DFT results

Crystal  Space group  Theory  Result
BaIn2Sn8  C2/m, #12  r²SCAN  unscreened Drude plasma energy 4.78 eV; minimum unscreened ħω_p over polarizations 3.19 eV; lowest plasmon excitation energy 11.78 eV; plasmonic quality factor −ε_1/ε_2 at 633 nm 0.58; total solar absorptance of an opaque surface 27 %; luminous transmittance of a 10 nm thick film 14 %
C28H22Cd3O20P4  P-1  r2SCAN+rVV10  stiffness matrix element C45 -8.8 GPa; stiffness matrix element C46 -1.5 GPa; stiffness matrix element C56 0.6 GPa
MgPd3In3  R-3m, #166  r²SCAN  density of states at the Fermi energy 0.39 per eV per atom
YSc3Ir4  P4/mmm, #123  r²SCAN  density of states at the Fermi energy 0.29 per eV per atom
CdB12H12  Cc  r2SCAN+rVV10 shifted to the HSE06 gap  long-wavelength refractive index 1.92; electronic contribution to the dielectric constant 3.68; refractive index n (λ = 589 nm) 1.96; Δn (long-wavelength limit) 0.072; birefringence value (Δn) at λ = 589 nm 0.084; Abbe number 32
MnZr(BO3)2  R-3, #148  r2SCAN+U  mean Bader charge on manganese atoms 1.61 e; mean Bader charge on zirconium atoms 2.76 e; mean Bader charge on boron atoms 2.42 e; mean Bader charge on oxygen atoms -1.54 e
MgV2O6  Amm2, #38  r²SCAN  stiffness matrix element C44 8.9 GPa; stiffness matrix element C55 5.8 GPa; stiffness matrix element C66 21.4 GPa
BaZn6Al2  P4/mmm, #123  r²SCAN  hyperbolic spectral bandwidth Δ(ħω) 0.00 eV; average interband contribution to Im(ε) in the 800–2500 nm range 58